First-principles data

1. pyrite-type OsTe2: B3LYP computed band gap 1.11 eV